Calculated properties

DFT (PBE) gives the point defect Au_Zn in C15 Zn2Hf (1 in 16) a near-Fermi-level density of states (DOS, window half-width ≈ 0.4 eV) of 0.913 states/eV per atom.
optB88-vdW predicts that the point defect Cu_Ni in NiCo2Si6 in C2/m (1 in 4) has a near-Fermi-level density of states (DOS, window half-width ≈ 0.4 eV) of 0.230 states/eV per atom.
PBE+D3(BJ) gives the neutral point defect Nb_i in SnNbS3Se in P3m1 (24-atom cell) a near-Fermi-level density of states (DOS, window half-width ≈ 0.4 eV) of 0.538 states/eV per atom.
GFN1-xTB (tight binding) predicts that Si5C in Imm2 has a near-Fermi-level density of states (DOS, window half-width ≈ 0.4 eV) of 0.064 states/eV per atom.
DFT (PBEsol) predicts that Ti2VHfSi8 in Cm has a near-Fermi-level density of states (DOS, window half-width ≈ 0.4 eV) of 0.389 states/eV per atom and a HfTiSi4–VTiSi4 mixing energy (C2/m endmembers as reference) of 9.425 meV atom⁻¹.
GFN1-xTB (tight binding) gives B4PN3 in Pm-3m a near-Fermi-level density of states (DOS, window half-width ≈ 0.4 eV) of 0.307 states/eV per atom, a Voigt–Reuss–Hill shear modulus of 174.7 GPa, a Young's modulus (Voigt–Reuss–Hill average) of 432.0 GPa and a highest phonon frequency at q = 0 for the cell used in the calculation of 901.6 1/cm.
LAK predicts that the point defect Cd_In (site 3 of 5) in PbIn8La3 in Pmmm (12.5% Cd) (remark: doubtful) has a near-Fermi-level density of states (DOS, window half-width ≈ 0.4 eV) of 0.421 states/eV per atom.
DFT (PBEsol) gives PbSnSi4C3Ge3 in Cm a near-Fermi-level density of states (DOS, window half-width ≈ 0.4 eV) of 0.256 states/eV per atom.
DFT (PBEsol) gives Au substituting for Ag (next to 12 Ag) in Ag3Cu2In in P-6m2 (1 in 12) a near-Fermi-level density of states (DOS, window half-width ≈ 0.4 eV) of 0.281 states/eV per atom.
LAK gives N substituting for C in Ta3AlC2 in P63/mmc (25% N) a near-Fermi-level density of states (DOS, window half-width ≈ 0.4 eV) of 0.261 states/eV per atom.
rVV10 predicts that the point defect Sb_Ti (next to 3 S and 3 Se) in Ti4S2Se3Te3 in P3m1 (6.25% Sb) has a near-Fermi-level density of states (DOS, window half-width ≈ 0.4 eV) of 0.635 states/eV per atom.
DFT (PBEsol) gives Cd6HfCa in P4/mmm a near-Fermi-level density of states (DOS, window half-width ≈ 0.4 eV) of 0.599 states/eV per atom.
PBE+D3(BJ) predicts that Pt3SSe3Te2 in P3m1 has a near-Fermi-level density of states (DOS, window half-width ≈ 0.4 eV) of 0.313 states/eV per atom.
DFT (PBEsol) gives the point defect F_O (next to 2 Mn) in FeMnBa2O6 in P4/mmm (8.33% F) a near-Fermi-level density of states (DOS, window half-width ≈ 0.4 eV) of 0.306 states/eV per atom, a DOS spin polarization near EF of 23.42 %, a total magnetization of the cell of 14.15 Bohr magnetons and a highest spin moment of any atom of 2.832 Bohr magnetons.
DFT (PBE) gives the neutral point defect Te_Bi in Bi2O2Te in I4/mmm (25-atom cell) a near-Fermi-level density of states (DOS, window half-width ≈ 0.4 eV) of 0.127 states/eV per atom.
WC gives Fe substituting for Co (site 2 of 2) in dhcp Co in P63/mmc (25% Fe) a near-Fermi-level density of states (DOS, window half-width ≈ 0.4 eV) of 1.115 states/eV per atom, a DOS spin polarization near EF of -40.47 %, a total magnetization of the cell of 7.177 Bohr magnetons and a highest spin moment of any atom of 2.385 Bohr magnetons.